Calculated properties

1. cubic La3Ga [Pm-3m]: r2SCAN crystal elongation from the Wulff construction 1, flatness of the equilibrium crystal habit 1, area-averaged γ of the equilibrium crystal shape (ECS) 0.785 J m-2, formation energy E_f of 5 nm NPs -0.127 eV atom⁻¹, particle sphericity from the Wulff construction 0.97
2. Ni7RhSi8 [P-1]: r2SCAN mean atomic volume 12 Å³/atom
3. Mo3Zn3N [Fd-3m]: r2SCAN G-modulus 124 GPa, Young modulus 316 GPa
4. BiBr2F [Immm]: r2SCAN+D4 G-modulus 13 GPa, Young modulus 32 GPa
5. NiRu3 [Fm-3m]: r2SCAN calculated bandgap 0.0 eV
6. orthorhombic Sc2Co2Al [Immm], (001) slab: r2SCAN WF 2.5 eV
7. orthorhombic Mn3Fe3Cu2 [Pmmm], (112) slab: r2SCAN γ_surf 1.9 J m-2
8. cubic OsGe32Si31 [P-43m], (100) slab: r2SCAN (remark: may be polar) γ_surf 1.4 J m-2
9. olivine-type CaMnGeO4: r2SCAN+U calculated Eg (direct) 2.46 eV
10. hexagonal Sc4TlAl [P-6m2]: PBEsol K0 74 GPa
11. AlGeTe3 [P-31m]: r2SCAN+D4 heat of formation -0.3 eV atom⁻¹
12. hexagonal NdRh6Sb4 [P-6m2]: r2SCAN heat of formation -0.6 eV atom⁻¹
13. orthorhombic Ru3AuAl4 [Pmmm], (112) slab: r2SCAN WF 4.8 eV
14. rhombohedral Bi6OsO12 [R-3]: r2SCAN mean atomic volume 15 Å³/atom
15. cubic GeSi7 [P-43m], (311) slab: HSE06, as a correction to r2SCAN+rVV10 HSE06-calculated ionization energy (IE) 5.14 eV, electron affinity χ calculated with HSE06 4.18 eV
16. orthorhombic Y3MnB7 [Cmcm]: r2SCAN heat of formation -0.6 eV atom⁻¹